We ran r2SCAN on ZrTi2Ni6 (P-1, No. 2) and found that its unscreened intraband plasma energy is 3.84 eV, its unscreened plasma energy (minimum over polarisation directions) is 2.98 eV, its lowest plasmon energy is 13.67 eV, its solar energy absorption of an opaque layer is 46 %, its light transmittance τv of a 10 nm layer is 18 % and its energy width ΔE of the hyperbolic window is 0.00 eV. We ran r2SCAN on Y2Ru2In3 (C2/m, No. 12) and found that its unscreened intraband plasma energy is 3.36 eV, its unscreened plasma energy (minimum over polarisation directions) is 2.91 eV, its lowest plasmon energy is 13.05 eV, its solar energy absorption of an opaque layer is 44 %, its light transmittance τv of a 10 nm layer is 27 % and its energy width ΔE of the hyperbolic window is 0.00 eV. When Ti4Ta2C5 (C2/m) is calculated with r2SCAN, the unscreened intraband plasma energy is 3.65 eV, the unscreened plasma energy (minimum over polarisation directions) is 3.24 eV, the lowest plasmon energy is 22.44 eV, the solar energy absorption of an opaque layer is 48 %, the light transmittance τv of a 10 nm layer is 27 % and the energy width ΔE of the hyperbolic window is 0.00 eV. We ran r2SCAN on Fe3Co4Rh (P4/mmm) and found that its unscreened intraband plasma energy is 6.00 eV, its unscreened plasma energy (minimum over polarisation directions) is 5.93 eV, its lowest plasmon energy is 14.98 eV, its negative of the ratio of the real to the imaginary part of the permittivity at 633 nm is 0.17, its solar energy absorption of an opaque layer is 35 % and its light transmittance τv of a 10 nm layer is 21 %. When Mg4Au5Zn (P4/mmm) is calculated with r2SCAN, the unscreened intraband plasma energy is 8.33 eV, the unscreened plasma energy (minimum over polarisation directions) is 7.84 eV, the negative of the ratio of the real to the imaginary part of the permittivity at 633 nm is 1.7, the solar energy absorption of an opaque layer is 15 %, the light transmittance τv of a 10 nm layer is 21 % and the energy width ΔE of the hyperbolic window is 0.00 eV. When RhGeSb (P21/c, No. 14) is calculated with r2SCAN, the unscreened intraband plasma energy is 3.83 eV, the unscreened plasma energy (minimum over polarisation directions) is 3.09 eV, the lowest plasmon energy is 17.25 eV, the solar energy absorption of an opaque layer is 45 %, the light transmittance τv of a 10 nm layer is 25 % and the energy width ΔE of the hyperbolic window is 0.00 eV. When Sc8RuCu2 (C2/m) is calculated with r2SCAN, the unscreened intraband plasma energy is 1.29 eV, the unscreened plasma energy (minimum over polarisation directions) is 1.07 eV, the lowest plasmon energy is 12.91 eV, the solar energy absorption of an opaque layer is 47 %, the light transmittance τv of a 10 nm layer is 27 % and the energy width ΔE of the hyperbolic window is 0.00 eV. We ran r2SCAN on La3Pt4Si4 (Immm) and found that its unscreened intraband plasma energy is 3.65 eV, its unscreened plasma energy (minimum over polarisation directions) is 3.01 eV, its lowest plasmon energy is 13.98 eV, its negative of the ratio of the real to the imaginary part of the permittivity at 633 nm is 0.12, its solar energy absorption of an opaque layer is 47 % and its light transmittance τv of a 10 nm layer is 44 %. We ran r2SCAN on YScPTe (R3m, No. 160) and found that its unscreened intraband plasma energy is 2.98 eV, its unscreened plasma energy (minimum over polarisation directions) is 1.41 eV, its lowest plasmon energy is 0.92 eV, its interband absorption edge is 1.00 eV, its transparency bandwidth above the plasmon resonance is 0.09 eV and its solar energy absorption of an opaque layer is 63 %. When Zr5RhSb3 (P63/mcm, No. 193) is calculated with r2SCAN, the unscreened intraband plasma energy is 2.78 eV, the unscreened plasma energy (minimum over polarisation directions) is 2.25 eV, the lowest plasmon energy is 16.70 eV, the solar energy absorption of an opaque layer is 45 %, the light transmittance τv of a 10 nm layer is 24 % and the energy width ΔE of the hyperbolic window is 0.00 eV. We ran r2SCAN on TiAl3 (I4/mmm, No. 139) and found that its unscreened intraband plasma energy is 3.35 eV, its unscreened plasma energy (minimum over polarisation directions) is 2.30 eV, its lowest plasmon energy is 16.66 eV, its solar energy absorption of an opaque layer is 45 %, its light transmittance τv of a 10 nm layer is 16 % and its energy width ΔE of the hyperbolic window is 0.00 eV. When Sc6Ge2As3Te (C2/m, No. 12) is calculated with r2SCAN, the unscreened intraband plasma energy is 2.81 eV, the unscreened plasma energy (minimum over polarisation directions) is 2.40 eV, the lowest plasmon energy is 16.84 eV, the solar energy absorption of an opaque layer is 56 %, the light transmittance τv of a 10 nm layer is 35 % and the energy width ΔE of the hyperbolic window is 0.00 eV. We ran r2SCAN on Sr2IrInC (P4/mmm, No. 123) and found that its unscreened intraband plasma energy is 4.50 eV, its unscreened plasma energy (minimum over polarisation directions) is 4.24 eV, its lowest plasmon energy is 13.20 eV, its negative of the ratio of the real to the imaginary part of the permittivity at 633 nm is 0.72, its solar energy absorption of an opaque layer is 40 % and its light transmittance τv of a 10 nm layer is 41 %. When SrPd2GeSb (P4/nmm, No. 129) is calculated with r2SCAN, the unscreened intraband plasma energy is 5.01 eV, the unscreened plasma energy (minimum over polarisation directions) is 3.99 eV, the lowest plasmon energy is 12.72 eV, the negative of the ratio of the real to the imaginary part of the permittivity at 633 nm is 0.97, the solar energy absorption of an opaque layer is 35 % and the light transmittance τv of a 10 nm layer is 51 %. When RhIr2Al3 (P4/mmm, No. 123) is calculated with r2SCAN, the unscreened intraband plasma energy is 4.29 eV, the unscreened plasma energy (minimum over polarisation directions) is 4.23 eV, the lowest plasmon energy is 21.32 eV, the solar energy absorption of an opaque layer is 49 %, the light transmittance τv of a 10 nm layer is 33 % and the energy width ΔE of the hyperbolic window is 0.00 eV. We ran r²SCAN+rVV10 on BaLaIr (R-3m, No. 166) and found that its unscreened intraband plasma energy is 2.63 eV, its unscreened plasma energy (minimum over polarisation directions) is 2.33 eV, its lowest plasmon energy is 10.55 eV, its solar energy absorption of an opaque layer is 54 %, its light transmittance τv of a 10 nm layer is 43 % and its energy width ΔE of the hyperbolic window is 0.00 eV. We ran r2SCAN on Y4Pt5Cu (C2/m, No. 12) and found that its unscreened intraband plasma energy is 3.30 eV, its unscreened plasma energy (minimum over polarisation directions) is 2.71 eV, its lowest plasmon energy is 12.63 eV, its solar energy absorption of an opaque layer is 42 %, its light transmittance τv of a 10 nm layer is 29 % and its energy width ΔE of the hyperbolic window is 0.00 eV. When Y3Te2S (C2/m) is calculated with r²SCAN+rVV10, the unscreened intraband plasma energy is 2.74 eV, the unscreened plasma energy (minimum over polarisation directions) is 1.58 eV, the lowest plasmon energy is 16.44 eV, the negative of the ratio of the real to the imaginary part of the permittivity at 633 nm is 0.38, the solar energy absorption of an opaque layer is 51 % and the light transmittance τv of a 10 nm layer is 55 %. We ran r2SCAN on Ca6PdPt5 (Cmmm, No. 65) and found that its unscreened intraband plasma energy is 3.25 eV, its unscreened plasma energy (minimum over polarisation directions) is 3.05 eV, its lowest plasmon energy is 10.47 eV, its negative of the ratio of the real to the imaginary part of the permittivity at 633 nm is 1.2, its solar energy absorption of an opaque layer is 32 % and its light transmittance τv of a 10 nm layer is 36 %. We ran r²SCAN+rVV10 on Th6RuTe2 (P-62m, No. 189) and found that its unscreened intraband plasma energy is 3.38 eV, its unscreened plasma energy (minimum over polarisation directions) is 2.77 eV, its lowest plasmon energy is 14.56 eV, its negative of the ratio of the real to the imaginary part of the permittivity at 633 nm is 0.74, its solar energy absorption of an opaque layer is 32 % and its light transmittance τv of a 10 nm layer is 25 %. When Sc4Rh2CuIn (R-3m, No. 166) is calculated with r2SCAN, the unscreened intraband plasma energy is 4.16 eV, the unscreened plasma energy (minimum over polarisation directions) is 4.06 eV, the lowest plasmon energy is 13.01 eV, the negative of the ratio of the real to the imaginary part of the permittivity at 633 nm is 0.06, the solar energy absorption of an opaque layer is 43 % and the light transmittance τv of a 10 nm layer is 49 %. We ran r²SCAN+rVV10 on Pt3RhSe8 (R-3m, No. 166) and found that its unscreened intraband plasma energy is 2.22 eV, its unscreened plasma energy (minimum over polarisation directions) is 1.53 eV, its lowest plasmon energy is 0.81 eV, its transparency bandwidth above the plasmon resonance is 0.00 eV, its solar energy absorption of an opaque layer is 56 % and its light transmittance τv of a 10 nm layer is 25 %. We ran r2SCAN on Ag4SF2 (P2/m, No. 10) and found that its unscreened intraband plasma energy is 2.19 eV, its unscreened plasma energy (minimum over polarisation directions) is 0.60 eV, its solar energy absorption of an opaque layer is 71 %, its light transmittance τv of a 10 nm layer is 68 %, its energy width ΔE of the hyperbolic window is 0.25 eV and its mean ε2 over 800–2500 nm (interband only, no Drude term) is 6.0. When Ba3Pd2As3 (Cmcm) is calculated with r²SCAN+rVV10, the unscreened intraband plasma energy is 1.95 eV, the unscreened plasma energy (minimum over polarisation directions) is 0.48 eV, the lowest plasmon energy is 10.97 eV, the solar energy absorption of an opaque layer is 63 %, the light transmittance τv of a 10 nm layer is 40 % and the energy width ΔE of the hyperbolic window is 0.52 eV.